DFT results

r2SCAN run on NaBO2 in R-3c finished: formation energy ΔEcp relative to the most competing phases = -27 meV per atom
r2SCAN run on CrWO4 in C2/m finished: formation energy ΔEcp relative to the most competing phases = -23 meV per atom
r2SCAN+U run on Ta7Cu6LuO22 in No. 5 finished: formation energy ΔEcp relative to the most competing phases = 68 meV per atom
r2SCAN run on LiB12 in No. 121 finished: formation energy ΔEcp relative to the most competing phases = 108 meV per atom, N(EF) = 0.21 per eV per atom
r2SCAN run on Bi4Ta6Nb13O13 in P4mm (remark: with spin-orbit coupling) finished: formation energy ΔEcp relative to the most competing phases = 91 meV per atom
r2SCAN+rVV10 run on In4Te2S in No. 58 finished: formation energy ΔEcp relative to the most competing phases = 28 meV per atom
r2SCAN run on Tc2ReSi in No. 123 finished: formation energy ΔEcp relative to the most competing phases = 68 meV per atom, N(EF) = 0.63 per eV per atom
vdW-DF3-opt2 run on ordered Ga2SiAsTe0.5Se1.5 in No. 156 finished: formation energy ΔEcp relative to the most competing phases = 33 meV per atom